Calculated properties

formula & symmetry & system & theory & average volume per atom [Å^3/atom] \\
\hline
trigonal SiGeC₂ & P3m1 & at 4 gigapascals & SevenNet-l3i5 (machine-learned potential) & 11.1 \\
hexagonal RbGaAsH & P6₃mc & - & r²SCAN & 23.1 \\
trigonal KAgPtF₆ & P312 & -2% (0001) biaxial strain & PET-OMat-S (machine-learned potential) & 18.6 \\
Fe2Se3 & R-3 & spins alternating (10-10) planes & GGA-PBEsol & 16.0 \\